Calculated properties

AgFeO4Se in Pnma | r²SCAN+U+rVV10 | largest atomic moment 3.84 μB | magnetisation 0.00 T | lead of parallel spins over the best other order -90 meV per magnetic atom